Within r2SCAN+D3(BJ), C₅H₁₃Cl₃N₂Mg [P2₁] (remark: doubtful) is found to have a hole eff. mass (directional harmonic avg.) of 5.416 m_e.
RuPtNi₃Al₅ [P4mm] was studied in PET-OMat-S (machine-learned potential) (remark: without LO-TO splitting), where its highest optical phonon frequency at Γ equals 386 cm⁻¹.
Within r²SCAN, PtCuO2 [R-3m] is found to have a mean density of states in a window of roughly ±0.2 eV centred on EF of 0.826 states/eV per atom.
Ti₄AlSn [P6̄m2] was studied in LDA, where its mean atomic volume equals 16.4 A^3/atom.
3R-niobium disulphide [R3m] was studied in HSE06+D3(BJ), where its mean density of states in a window of roughly ±0.2 eV centred on EF equals 0.662 states/eV per atom and its mean Fermi speed equals 3.166 10⁵ m/s.
Ca2RuO4 [Cmce] (at 12 GPa) was studied in PBEsol+DMFT, where its highest long-lived on-site d-electron moment in the paramagnetic (PM) phase equals 1.056 Bohr magnetons, its highest instantaneous on-site magnetic moment of the d electrons equals 1.780 Bohr magnetons and its QP mass enhancement equals 2.646.
Within optB86b-vdW, Hf₂Mn₂N [Cmmm] (remark: doubtful: it includes the strain energy of another functional's geometry) is found to have an E_form of -0.69 eV per atom.
silver chromium thiophosphate (AgCrP₂S₆) [P2/c] was studied in rev-vdW-DF2 (remark: not the ground state; doubtful), where its hole eff. mass (directional harmonic avg.) equals 2.089 m_e.
Within PBEsol, Fe₂Ni₃Cu [P4/mmm] ((110) plane strained biaxially by +1.5%) is found to have an out-of-plane strain ε⊥ for the (110) orientation of -2.003 %.
Within r²SCAN, TaMoCo10 [R-3] (remark: doubtful: it includes the strain energy of another functional's geometry) is found to have an E_form of 0.12 eV per atom.
Within r²SCAN, YV₂Ru₃ [P4/mmm] (P = 3 GPa) is found to have an a of 3.005 Å, a length of lattice vector c of 10.13 Å, a density ρ of 8.964 g/cc, an average nearest-neighbor distance of 2.606 Å, a shortest Ru–neighbor distance in the first coordination shell of 2.499 Å and a maximum first-shell Ru–neighbour separation r_max of 3.005 Å.
Within PET-MAD-S 1.6 (machine-learned potential), cubic nickel diphosphide is found to have a polycrystalline shear modulus in the Voigt-Reuss-Hill approximation of 85.61 GPa, a Young's modulus (Voigt–Reuss–Hill average) of 216.3 GPa, an elastic modulus C11 of 313.5 GPa, an elastic modulus C12 of 71.95 GPa, an elastic modulus C44 of 67.81 GPa and a νH of 0.264.
ordered Cd₀.₂₅Mg₀.₇₅Te [Pmm2] was studied in PBEsol, where its mean atomic volume equals 33.6 A^3/atom.
Within r²SCAN, TiNbW₂Al₁₂ [Pmmm] (+1.5% axial strain in the [100] direction) is found to have a mean density of states in a window of roughly ±0.4 eV centred on EF of 0.311 states/eV per atom, a strain energy of 1.940 meV/atom and a uniaxial normal stress (compression negative) of 2.648 GPa.
NbV₂P [Cmcm] ((001) plane strained biaxially by -3%) was studied in PBEsol+DMFT, where its calculated Eg equals 0.00 eV.
Within LDA (VWN), CsCrSe₂ [R3̄m] is found to have a magnetization M of 0.75 μ_B/atom.
CeIrAl₄Sn₂ [P4/mmm] was studied in HSE06 (remark: doubtful: it includes the strain energy of another functional's geometry), where its E_form equals -0.67 eV per atom.
V₃Cr₃Ge₂ [R32] ((0001) plane strained biaxially by +0.8%) was studied in r²SCAN, where its out-of-plane strain ε⊥ for the (0001) orientation equals -0.625 %.
Within OFR2, ordered Hf₀.₅Ti₀.₅Ir₂Zn [I4̄m2] is found to have a calculated Eg of 0.00 eV.
Ru₇Co [Fm3̄m] ((001) plane strained biaxially by +0.8%) was studied in HSE12, where its calculated Eg equals 0.00 eV.
Within r2SCAN+D3(BJ), C₆H₇FO₃ [P1] (P = 2 GPa) is found to have a hole eff. mass (directional harmonic avg.) of 5.552 m_e.
Within SevenNet-l3i5 (machine-learned potential), Cs₃KRb₂Te₆ [Imm2] (remark: doubtful: it relaxed to a cell whose proportions differ from the given one's by over 8%) is found to have a frequency of the lowest Γ-point optical mode (negative values denote imaginary frequencies) of 24.29 cm⁻¹.
Within WC, tetragonal BaTiO3 [P4mm] (+3.6% shear strain between [100] and [001]) is found to have a calculated Eg of 1.93 eV. In the lab, BaTiO3 (P4mm) shows a band gap of 3.2 eV (undoped).
Within SevenNet-l3i5+D3(BJ) (machine-learned potential), C₁₄H₂₀CuF₁₂N₂O₂ [P2/c] is found to have a frequency of the lowest Γ-point optical mode (negative values denote imaginary frequencies) of 17.31 cm⁻¹.